With r²SCAN+rVV10, we obtain for triclinic C18H20N4O6 [P-1, no. 2] a 2p-projected electron count per C site in the occupied bands of 2.6, a centroid of the occupied C 2p PDOS (E_VBM = 0) of -4.88 eV, a 1s-projected electron count per H site in the occupied bands of 0.6, a centroid of the occupied H 1s PDOS (E_VBM = 0) of -5.63 eV, a 2p-projected electron count per O site in the occupied bands of 4.6 and a centroid of the occupied O 2p PDOS (E_VBM = 0) of -3.50 eV.
Calculations on MgNb2Rh3 [P4/mmm] with r2SCAN meta-GGA yield a 4d-projected electron count per Nb site in the occupied bands of 4.1, an occupied Nb 4d band centre relative to EF of -2.69 eV, a 4d-projected electron count per Rh site in the occupied bands of 8.4 and an occupied Rh 4d band centre relative to EF of -2.88 eV.
Calculations on tetragonal Ti2VGa2 intermetallic [P4/mbm, no. 127] with r2SCAN meta-GGA yield a 3d-projected electron count per Ti site in the occupied bands of 2.9, an occupied Ti 3d band centre relative to EF of -1.55 eV, a 3d-projected electron count per V site in the occupied bands of 3.8, an occupied V 3d band centre relative to EF of -1.51 eV, a 4s-projected electron count per Ga site in the occupied bands of 1.1 and an occupied Ga 4s band centre relative to EF of -6.95 eV.
Calculations on orthorhombic Sc3Cu2Ga2 intermetallic [Immm, no. 71] with r2SCAN meta-GGA yield a 4p-projected electron count per Ga site in the occupied bands of 2.8 and an occupied Ga 4p band centre relative to EF of -2.23 eV.